DFT results

According to HSE06, AsIO₅ in Cc, monoclinic has a high-frequency dielectric constant of 3.62, a min. optical phonon freq. (Γ point) of 70 cm⁻¹ and an ω_max(Γ) with LO–TO splitting of 957 cm⁻¹.
According to HSE06, Ga₄Bi₂O₉ in Pbam, orthorhombic has a high-frequency dielectric constant of 4.02, a min. optical phonon freq. (Γ point) of -26 cm⁻¹ and an ω_max(Γ) with LO–TO splitting of 889 cm⁻¹.
According to r2SCANh, PaScS₄ in R3̄m, rhombohedral has a high-frequency dielectric constant of 9.66, a min. optical phonon freq. (Γ point) of 70 cm⁻¹ and an ω_max(Γ) with LO–TO splitting of 349 cm⁻¹.
At the r2SCAN level, NbTaO₂N₂ in P2₁, monoclinic shows a high-frequency dielectric constant of 8.65, a min. optical phonon freq. (Γ point) of 140 cm⁻¹, an ω_max(Γ) with LO–TO splitting of 830 cm⁻¹ and a mean polar phonon frequency of 352 cm⁻¹.
According to r2SCAN, Ga3AlN4 in Cm has a high-frequency dielectric constant of 5.08, a min. optical phonon freq. (Γ point) of 152 cm⁻¹ and an ω_max(Γ) with LO–TO splitting of 794 cm⁻¹.
According to r2SCANh, TlCsO₂ in P6₃/mmc, hexagonal has a high-frequency dielectric constant of 4.82, a min. optical phonon freq. (Γ point) of 34 cm⁻¹ and an ω_max(Γ) with LO–TO splitting of 428 cm⁻¹.